First-principles data

Q: What does BEEF-vdW on rev-vdW-DF2 geometries give for an ordered monolayer of the alcohol C10H5F17O (R-OH → RO* + ½ H2, R = 1H,1H,2H,2H-perfluorodecyl) on unfunctionalized TiN(100) (3.2 molecules per nm², 2 per cell) (remark: not checked against measurements)?
A: The energy of reaction per attached molecule starting from the unfunctionalised substrate and the gas (negative if downhill) is -1.93 eV and the substrate workfunction (WF) before SAM deposition is 3.14 eV.

Task: estimate the rev-vdW-DF2 result for an ordered monolayer of the phosphonic acid C4H11O3P (R-PO(OH)2 → RPO3* + H2, R = butyl) on unmodified tantalum (110) (5.21 molecules per nm², 2 per cell) (remark: not checked against measurements).
Answer: energy of reaction per attached molecule starting from the unfunctionalised substrate and the gas (negative if downhill) -3.76 eV, reaction energy per unit area relative to the uncoated surface and gas-phase molecules (negative = favorable) -19.6 eV/nm² and substrate workfunction (WF) before SAM deposition 5.02 eV

Q: What does optB88-vdW on rev-vdW-DF2 geometries give for an ordered monolayer of the amine C4H11N (R-NH2 → RNH2*, R = butyl) on bare WC(0001), ending in W (4.55 molecules per nm², 1 per cell) (remark: not checked against measurements)?
A: The energy of reaction per attached molecule starting from the unfunctionalised substrate and the gas (negative if downhill) is -1.50 eV.

Q: What does rev-vdW-DF2 give for an ordered monolayer of the carboxylic acid C11H5F17O2 (R-COOH → RCOO* + H*, R = 1H,1H,2H,2H-perfluorodecyl, H* on a surface anion) on bare La2O3(0001) in its hexagonal polymorph (2.99 molecules per nm², 2 per cell) (remark: not checked against measurements; includes a rearrangement of the surface)?
A: The energy of reaction per attached molecule starting from the unfunctionalised substrate and the gas (negative if downhill) is -2.44 eV and the reaction energy per unit area relative to the uncoated surface and gas-phase molecules (negative = favorable) is -7.3 eV/nm².

Q: What does rev-vdW-DF2 give for an ordered monolayer of the carboxylic acid C19H38O2 (R-COOH → RCOO* + ½ H2, R = octadecyl) on unmodified aluminum (111) (4.84 molecules per nm², 1 per cell) (remark: not checked against measurements; a thicker slab binds a little more weakly)?
A: The energy of reaction per attached molecule starting from the unfunctionalised substrate and the gas (negative if downhill) is -3.16 eV and the reaction energy per unit area relative to the uncoated surface and gas-phase molecules (negative = favorable) is -15.3 eV/nm².

Q: What does optB88-vdW on rev-vdW-DF2 geometries give for an ordered monolayer of the thiol C6H5F9S (R-SH → RS* + H*, R = 1H,1H,2H,2H-perfluorohexyl, H* on a surface anion) on bare monoclinic ZrO2(-111) (3.38 molecules per nm², 3 per cell) (remark: not checked against measurements; protons moved, so the layer isn't quite the equation's product)?
A: The energy of reaction per attached molecule starting from the unfunctionalised substrate and the gas (negative if downhill) is -1.97 eV.

Q: What does optB88-vdW on rev-vdW-DF2 geometries give for an ordered monolayer of the amine C4H11N (R-NH2 → RNH2*, R = butyl) on bare CoSi2(111), ending in a Si-Co-Si trilayer (3.28 molecules per nm², 2 per cell) (remark: not checked against measurements; not every molecule is bonded to the surface)?
A: The energy of reaction per attached molecule starting from the unfunctionalised substrate and the gas (negative if downhill) is -1.24 eV.

Task: estimate the rev-vdW-DF2 result for an ordered monolayer of the carboxylic acid C9H18O2 (R-COOH → RCOO* + H*, R = octyl, H* on a surface anion) on pristine (10-10) surface of wurtzite ZnO (2.98 molecules per nm², 1 per cell) (remark: not checked against measurements).
Answer: energy of reaction per attached molecule starting from the unfunctionalised substrate and the gas (negative if downhill) -2.89 eV and reaction energy per unit area relative to the uncoated surface and gas-phase molecules (negative = favorable) -8.6 eV/nm²

Q: What does rev-vdW-DF2 give for an ordered monolayer of the thiol C6H6S (R-SH → RS* + H*, R = phenyl, H* on a surface anion) on uncovered (110) surface of SnO2 with the rutile structure (4.66 molecules per nm², 2 per cell) (remark: not checked against measurements; sensitive to the slab's thickness)?
A: The energy of reaction per attached molecule starting from the unfunctionalised substrate and the gas (negative if downhill) is -1.53 eV and the reaction energy per unit area relative to the uncoated surface and gas-phase molecules (negative = favorable) is -7.1 eV/nm².

Task: estimate the BEEF-vdW on rev-vdW-DF2 geometries result for an ordered monolayer of the sulfonic acid C8H18O3S (R-SO3H → RSO3* + ½ H2, R = octyl) on bare Ag(111) (4.63 molecules per nm², 1 per cell) (remark: not checked against measurements).
Answer: energy of reaction per attached molecule starting from the unfunctionalised substrate and the gas (negative if downhill) -0.99 eV and substrate workfunction (WF) before SAM deposition 4.65 eV

Q: What does r²SCAN+rVV10 on rev-vdW-DF2 geometries give for an ordered monolayer of the amine C6H7N (R-NH2 → RNH2*, R = phenyl) on bare NiAl(110) (3.46 molecules per nm², 2 per cell) (remark: not checked against measurements)?
A: The energy of reaction per attached molecule starting from the unfunctionalised substrate and the gas (negative if downhill) is -1.04 eV and the substrate workfunction (WF) before SAM deposition is 4.88 eV.

Q: What does r²SCAN+rVV10 on rev-vdW-DF2 geometries give for an ordered monolayer of the aminosilane C15H36N2Si (O-H* + R-SiMe2(NMe2) → O-SiMe2R* + HNMe2, R = 11-aminoundecyl) on α-quartz SiO2(0001) with a surface concentration of geminal silanols of 9.7 × 10¹⁴ cm⁻² (2.44 molecules per nm², 2 per cell) (remark: not checked against measurements)?
A: The energy of reaction per attached molecule starting from the unfunctionalised substrate and the gas (negative if downhill) is -1.23 eV.

Task: estimate the rev-vdW-DF2 result for an ordered monolayer of the carboxylic acid C7HF5O2 (R-COOH → RCOO* + H*, R = pentafluorophenyl, H* on a surface anion) on uncovered (110) surface of TiO2 with the rutile structure (3.49 molecules per nm², 2 per cell) (remark: not checked against measurements; sensitive to the slab's thickness).
Answer: energy of reaction per attached molecule starting from the unfunctionalised substrate and the gas (negative if downhill) -2.00 eV and reaction energy per unit area relative to the uncoated surface and gas-phase molecules (negative = favorable) -7.0 eV/nm²

Q: What does BEEF-vdW on rev-vdW-DF2 geometries give for an ordered monolayer of the thiol C11H24OS (R-SH → RS* + ½ H2, R = 11-hydroxyundecyl) on bare Pt(111) (5 molecules per nm², 1 per cell) (remark: not checked against measurements)?
A: The energy of reaction per attached molecule starting from the unfunctionalised substrate and the gas (negative if downhill) is -1.62 eV and the substrate workfunction (WF) before SAM deposition is 5.92 eV.

Task: estimate the r²SCAN+rVV10 on rev-vdW-DF2 geometries result for an ordered monolayer of the thiol C6H6S (R-SH → RS* + ½ H2, R = phenyl) on unmodified rhenium (0001) (3.81 molecules per nm², 2 per cell) (remark: not checked against measurements; a ring has leant over, and binds through its carbons).
Answer: energy of reaction per attached molecule starting from the unfunctionalised substrate and the gas (negative if downhill) -2.73 eV

Q: What does BEEF-vdW on rev-vdW-DF2 geometries give for an ordered monolayer of the thiol C11H24OS (R-SH → RS* + ½ H2, R = 11-hydroxyundecyl) on unmodified rhodium (111) (4.6 molecules per nm², 2 per cell) (remark: not checked against measurements)?
A: The energy of reaction per attached molecule starting from the unfunctionalised substrate and the gas (negative if downhill) is -2.16 eV and the substrate workfunction (WF) before SAM deposition is 5.36 eV.